compound  space group  case  theory  E_strain [meV per atom]  average in-plane stress (tensile positive) [GPa]
ordered Sn0.5Ge0.5O2  P2_1/c  -0.8% biaxial strain in the (001) plane  PBEsol  1.763  -3.607